First-principles data

formula, space group, case, method, remark, ¹⁷⁷Hf principal hyperfine coupling constant (smallest in magnitude) [MHz], intermediate-magnitude principal value of the ¹⁷⁷Hf hyperfine tensor [MHz], principal component of A(¹⁷⁷Hf) with the largest absolute value [MHz]
polar orthorhombic hafnium dioxide, Pca21, "substitutional tungsten on the hafnium site (W_{Hf}), charge -3, spin 1/2, about C1 symmetry, nucleus: Hf with 7 O at 2.06 to 2.20 Å, 3.48 Å from the atom with the most spin", HSE06, hardly checked against measurements for such a metal; the electron may be partly the host's own; the isotropic part lacks core polarization, 11.7, 12.2, 13.1
ordered Hf0.5Zr0.5O2, Pc, "complex of substitutional aluminum on the zirconium site and substitutional carbon on the oxygen site (Al_{Zr}–C_{O}), polar orthorhombic phase, Hf and Zr in alternate (001) planes, charge 0, spin 1/2, on the O site with 1 Hf and 2 Zr at a mean 2.11 Å, about C1 symmetry, nucleus: Hf with 7 O at 2.09 to 2.24 Å, 3.11 Å from the atom with the most spin", HSE06, the isotropic part lacks core polarization, 20.0, 20.2, 23.9